double perovskite Ca2O6SbSc, Ca vacancy / r²SCAN with HSE06 band edges (remark: further charges may be stable) / ZPL position for electron capture by a center of charge -1 4.25 eV / relaxation energy for electron capture in charge state -1 1.24 eV / mean phonon energy Eph for capture of an electron by the -1 charge state 57 meV / lower bound to the Huang-Rhys S factor for electron capture at a centre in charge state -1 21.7 / classical barrier for nonradiative electron capture in the -1 charge state 1.83 eV / vertical emission energy for radiative electron capture by the -1 state 3.01 eV